First-principles data

| compound | space group | expt. | method | result |
|---|---|---|---|---|
| Ni3RhSi4Zr2 | P-4m2 | - | r2SCAN | DOS at the Fermi level 0.26 per eV per atom |
| LiSe4UY | Imma | - | HSE06 | calculated direct band gap 2.30 eV |
| Li4N3V | Ibca | - | r2SCAN | electron density-of-states effective mass 1.8 m_0; 300 K effective density of conduction-band states N_C 6e+19 cm^-3; energy separation to the next conduction band 0.12 eV; hole effective mass m_p* 2.8 m_0; valence-band density-of-states effective mass 4.2 m_0; valence band effective density of states N_v at 300 K 2.2e+20 cm^-3 |
| CCa2I | P2/m | - | HSE06 | calculated SOC-corrected band gap 0.00 eV |
| AlCu2Zn | P4/mmm | - | r2SCAN | EFG tensor eigenvalue V_zz for Cu -1.05 ×10²¹ V/m²; EFG asymmetry parameter η at the Cu site 0.57; unsigned quadrupole coupling constant (QCC) of Cu 5.58 MHz; highest NQR transition frequency for Cu 2.94 MHz; EFG tensor eigenvalue V_zz for Zn 0.16 ×10²¹ V/m²; EFG asymmetry parameter η at the Zn site 0.00 |
| CuMgPtZn | F-43m | - | r2SCAN | partial DOS of Pt 5d states at E_F per eV and Pt atom 0.22; partial DOS of Cu 3d states at E_F per eV and Cu atom 0.078; partial DOS of Zn 3d states at E_F per eV and Zn atom 0.007 |
| ThPdIn | P-62m | - | r2SCAN | modulus of rigidity 40.2 GPa; elastic modulus (E) 107 GPa; negative ratio of transverse to axial strain 0.33; theoretical density 10.8 g/cm3; K 106 GPa; Ranganathan–Ostoja-Starzewski anisotropy index 0.45 |
| K2SmPuTe4 | P2/m | - | r2SCAN+rVV10 | shortest Pu–Te distance 3.15 Å; shortest Sm–Te distance 3.15 Å; shortest K–Te distance 3.49 Å |
| AgAu4Zn2 | I4/mmm | - | r2SCAN | partial DOS of Ag 4d states at E_F per eV and Ag atom 0.050; partial DOS of Au 5d states at E_F per eV and Au atom 0.11; partial DOS of Zn 3d states at E_F per eV and Zn atom 0.003 |
| PbFeGe3O7(OH)2·H2O | P21/m | - | r2SCAN+U | single-crystal elastic constant C46 1.6 GPa |
| cubic potassium hexafluoroantimonate | - | density 3.457 g/cm³ (cubic) | r2SCAN | modulus of rigidity 8.7 GPa; elastic modulus (E) 22.9 GPa; negative ratio of transverse to axial strain 0.31; theoretical density 3.49 g/cm3; K 19.8 GPa; Ranganathan–Ostoja-Starzewski anisotropy index 0.51 |
| KMnPuS3 | Cmcm | - | HSE06 | calculated direct band gap 2.62 eV |